ZrI2Cl (space group Ama2), Hf substituting for Zr, 1 in 8 / r²SCAN+SOC (remark: doubtful: it includes the strain energy of another functional's geometry) / ΔE_sub 0.37 eV
Ni3Sn (space group P63/mmc), Ta substituting for Ni, 1 in 18 / TM (remark: doubtful: it includes the strain energy of another functional's geometry) / ΔE_sub 0.52 eV
tetragonal ordered W₀.₃₇₅Mo₀.₆₂₅ (space group P4mm, no. 99), niobium atom occupying a molybdenum lattice site (site 2 of 4), site fraction 1/20 / r²SCAN+rVV10 / ΔE_sub -0.33 eV
Ta2WMo (space group Fm-3m), Mn substituting for Mo, 1 in 8 / HSE06 / ΔE_sub 1.74 eV
orthorhombic ordered V₃W₀.₅Mo₀.₅ (space group Amm2, no. 38), manganese atom occupying a molybdenum lattice site, site fraction 1/4 / PET-OMat-S (machine-learned potential) / ΔE_sub -0.23 eV
orthorhombic Pt₄TaY₂Ge₃ (space group C222, no. 21), indium atom occupying a germanium lattice site (5-fold site), site fraction 1/9 / mBEEF (remark: doubtful: it includes the strain energy of another functional's geometry) / ΔE_sub 1.11 eV
CaSc2Pt3 (space group P4/mmm), Co substituting for Pt (14-fold site), 1 in 12 / BEEF-vdW / ΔE_sub 1.82 eV
tetragonal In₂S₂Te (space group I4₁md, no. 109), phosphorus atom occupying a sulfur lattice site, site fraction 1/12 / HSE06 (remark: doubtful: it includes the strain energy of another functional's geometry) / ΔE_sub 2.38 eV
Cs2MnF5 (space group P4/mmm), Zn substituting for Mn, 1 in 4 / r2SCAN (remark: not the ground state; doubtful: two programs disagree under PBEsol) / ΔE_sub 1.89 eV
rhombohedral Y₂C₃N₆ (space group R3̄c, no. 167), titanium atom occupying an yttrium lattice site, site fraction 1/8 / PBEsol / ΔE_sub 2.75 eV
Sn5Ge2Si5 (space group Pm), Ga substituting for Sn (next to 1 Ge and 3 Sn), 1 in 10 / HSE06 (remark: doubtful: it includes the strain energy of another functional's geometry) / ΔE_sub -0.25 eV
monoclinic NbTi₅C₃ (space group C2/m, no. 12), hafnium atom occupying a titanium lattice site (site 2 of 4), site fraction 1/20 / r²SCAN+SOC (remark: doubtful: it includes the strain energy of another functional's geometry) / ΔE_sub 0.24 eV
hexagonal Al₃Cu₂Y (space group P6/mmm, no. 191), zinc atom occupying an aluminum lattice site, site fraction 1/18 / PET-MAD-S 1.6 (machine-learned potential) / ΔE_sub 0.14 eV
hexagonal Ta (space group P6₃/mmc, no. 194), substitutional titanium dopant (16-fold site), site fraction 1/36 / BEEF-vdW (remark: doubtful: it includes the strain energy of another functional's geometry) / ΔE_sub 0.69 eV
trigonal ZrB₂ (space group P3̄m1, no. 164), sodium atom occupying a zirconium lattice site, site fraction 1/18 / r2SCAN / ΔE_sub 4.46 eV
Mo3S3Se2Te (space group P3m1), P substituting for Te, 1 in 4 / LDA (remark: doubtful: it includes the strain energy of another functional's geometry) / ΔE_sub -0.17 eV
Mg2YPd (space group Cmcm), Au substituting for Pd, 1 in 6 / r²SCAN+SOC (remark: doubtful: it includes the strain energy of another functional's geometry) / ΔE_sub -0.15 eV
Cs4AuHCl2 (space group P2/m), I substituting for Cl (site 1 of 2), 1 in 8 / HSE06 / ΔE_sub 0.66 eV
tetragonal SnTiK₂O₆ (space group P4mm, no. 99), arsenic atom occupying a tin lattice site, site fraction 1/4 / PET-OMat-S (machine-learned potential) / ΔE_sub -1.44 eV
tetragonal Ag₅PO₄Se (space group P4/nmm, no. 129), tin atom occupying a phosphorus lattice site, site fraction 1/4 / LDA (remark: doubtful: it includes the strain energy of another functional's geometry) / ΔE_sub 5.09 eV
hexagonal Zn₃S₂Se (space group P6₃mc, no. 186), tellurium atom occupying a sulfur lattice site (site 1 of 2), site fraction 1/16 / optB86b-vdW (remark: doubtful: it includes the strain energy of another functional's geometry) / ΔE_sub 1.33 eV
monoclinic GaIn₅N₆ (space group P2, no. 3), aluminum atom occupying an indium lattice site (site 2 of 3), site fraction 1/10 / MACE-MPA-0+D3(BJ) (machine-learned potential) / ΔE_sub -2.56 eV
trigonal ordered Cd₀.₈₇₅Zn₀.₁₂₅Te (space group P3m1, no. 156), chlorine atom occupying a tellurium lattice site (site 3 of 8), site fraction 1/24 / PBEsol / ΔE_sub 0.23 eV
cubic Ag₃Pt (space group Pm3̄m, no. 221), rhenium atom occupying a silver lattice site, site fraction 1/24 / MS-B86bl (remark: doubtful: it includes the strain energy of another functional's geometry) / ΔE_sub 1.73 eV